Calculated properties

We ran r²SCAN on the (110) facet of intermetallic ScAu2Zn (Fm-3m) (9.2 Å thin film) and found that its computed VBM–CBM gap is 0.00 eV.

When the (11-20) surface of RbHS (R3m) (15.5 Å film) is calculated with HSE06, the computed VBM–CBM gap is 3.93 eV.

We ran HSE06 on the nickel zirconium germanide Ni2Zr2Ge3 (Cmcm) and found that its computed VBM–CBM gap is 0.00 eV.

We ran HSE06 on ordered In1.5Ga0.5S3 (P1) and found that its computed VBM–CBM gap is 2.34 eV.

We ran HSE12 on the (001) facet of LiInSi2O6 (C2/c) (7.6 Å thin film) and found that its computed VBM–CBM gap is 3.82 eV.

We ran vdW-DF2 on the (110) facet of CsClF (I4/mmm) (9.0 Å thin film) and found that its computed VBM–CBM gap is 3.27 eV.

We ran HSE06 on the (010) facet of strontium tungsten gallium oxide SrWGaO5 (C2/c) (9.1 Å thin film) and found that its computed VBM–CBM gap is 2.83 eV.

When a slab cut parallel to the (100) plane of intermetallic Co2Pd2Ni5 (film thickness ~10 Å, plane indexed on the ordered lattice, Fe replacing the outermost Co atoms) is calculated with r²SCAN, the computed VBM–CBM gap is 0.00 eV.

When the (10-10) facet of Ge2Si (P-3m1) (6.8 Å thick hydrogen-passivated film) is calculated with HSE06, the computed VBM–CBM gap is 2.12 eV.

We ran r²SCAN+rVV10 on the (100) surface of HfNiSi2 (P4/nmm) (11.0 Å film) and found that its computed VBM–CBM gap is 0.00 eV.

When the (110) facet of intermetallic NbRh4Al5 (P4/mmm) (6.3 Å thin film) is calculated with HISS, the computed VBM–CBM gap is 0.00 eV.

When intermetallic SrCuZn2Ga (Imm2) is calculated with HSE06, the computed VBM–CBM gap is 0.00 eV.

When the (101) facet of intermetallic Ta2VMo3 (P4/mmm) (11.9 Å thin film) is calculated with HSEsol, the computed VBM–CBM gap is 0.00 eV.

We ran PBEsol on Y4GaScN6 (C2/m) and found that its computed VBM–CBM gap is 0.48 eV.

When a slab cut parallel to the (110) plane of intermetallic MnFe2PdNi2 (ca. 7 Å thick, in the ordered crystal's own setting) is calculated with HSEsol, the computed VBM–CBM gap is 0.00 eV.

When a slab cut parallel to the (001) plane of barium iridium arsenide BaIrAs2 (film thickness ~11 Å, plane indexed on the ordered lattice, Ni replacing the outermost Ir atoms) is calculated with r²SCAN, the computed VBM–CBM gap is 0.00 eV.

When the (010) facet of calcium silver germanide CaAgGe2 (Pnma) (10.8 Å thin film) is calculated with HSE06, the computed VBM–CBM gap is 0.00 eV.

We ran r²SCAN+rVV10 on the (110) surface of MgTiCuIn (P4mm) (10.7 Å film) and found that its computed VBM–CBM gap is 0.00 eV.

When the (11-20) facet of strontium scandium bismuth oxide Sr2ScBiO6 (R-3) (8.7 Å thin film) is calculated with PBEsol, the computed VBM–CBM gap is 1.16 eV.

We ran r²SCANh on the barium strontium zinc oxide Ba2SrZn3O6 (C2) and found that its computed VBM–CBM gap is 3.63 eV.

We ran r²SCAN on ordered In0.25Al0.75Sb0.25As0.75 (Pmm2) and found that its computed VBM–CBM gap is 1.19 eV.

When the magnesium gallium telluride MgGa2Te4 (C2) is calculated with revTPSS, the computed VBM–CBM gap is 1.61 eV.

We ran HISS on Li2MnTeO6 (C2) and found that its computed VBM–CBM gap is 4.66 eV.

We ran HSE06 on the (11-20) surface of MgYAu4Zn2 (R-3m) (4.5 Å film) and found that its computed VBM–CBM gap is 0.00 eV.